Calculated properties

With transition-state theory on RPBE//r2SCAN+rVV10, we obtain for the etch step CHF3(g) → CHF (on 1 N) + 2 F (each on 1 Si), with the surface's Si-N parted, and Si-N and Si-N formed (CHF3 breaking its C-F bond) on bare β-Si3N4(0001) slab (supercell cross-section 1.50 nm²) (remark: not checked against measurements; the surface is metastable, as it has a lower form) a log₁₀ of the barrier-crossing rate (s⁻¹ per free site) from the gas phase at 600 °C and 1 Torr of 0.7.